Simulation summary

cubic Y2O3, aluminum substituting for yttrium, charge +2, spin 1, on the Y site with 6 O at a mean 2.28 Å, about C2 symmetry, nucleus: Al with 4 O at 1.82 to 1.86 Å, part of the defect, 2.89 Å from the atom with the most spin by DD-PBE0 on HSE06 geometries (remark: the isotropic part lacks core polarization) → isotropic ²⁷Al hyperfine coupling a -4.63 MHz, axial ²⁷Al hyperfine coupling b (A∥ = a + 2b) 0.20 MHz
α-Al2O3 (space group R-3c), carbon–calcium complex (C_Al–Ca_Al), charge +1, spin 1/2, about C1 symmetry, nucleus: Al with 6 O at 1.83 to 1.97 Å, 1.83 Å from the atom with the most spin by DD-PBE0 on HSE06 geometries (remark: a lower, rearranged state exists; the isotropic part lacks core polarization) → isotropic ²⁷Al hyperfine coupling a -28.2 MHz, axial ²⁷Al hyperfine coupling b (A∥ = a + 2b) 1.00 MHz
w-AlN, titanium–hydrogen complex (Ti_Al–H_i), charge +1, spin 1/2, about Cs symmetry, nucleus: Al with 4 N at 1.87 to 1.89 Å, 3.16 Å from the atom with the most spin, mean of 2 alike by DD-PBE0 on HSE06 geometries (remark: this charge is never the stable one; the isotropic part lacks core polarization) → isotropic ²⁷Al hyperfine coupling a 12.1 MHz, axial ²⁷Al hyperfine coupling b (A∥ = a + 2b) 1.04 MHz
alpha-quartz GeO2 (space group P3121), Al on Ge's site next to N on O's site, charge +1, spin 1/2, about C1 symmetry, nucleus: Al with 3 O at 1.68 to 1.89 Å and 1 N at 1.94 Å, part of the defect, 1.94 Å from the atom with the most spin by DD-PBE0 on HSE06 geometries (remark: the isotropic part lacks core polarization) → isotropic ²⁷Al hyperfine coupling a -21.4 MHz, axial ²⁷Al hyperfine coupling b (A∥ = a + 2b) 1.65 MHz
polar orthorhombic HfO2 (space group Pca2_1), aluminum–tantalum complex (Al_Hf–Ta_Hf), charge -1, spin 1/2, about C1 symmetry, nucleus: Al with 6 O at 1.89 to 2.10 Å, part of the defect, 3.73 Å from the atom with the most spin by DD-PBE0 on HSE06 geometries (remark: the electron may be partly the host's own; the isotropic part lacks core polarization) → isotropic ²⁷Al hyperfine coupling a 0.19 MHz, axial ²⁷Al hyperfine coupling b (A∥ = a + 2b) 0.38 MHz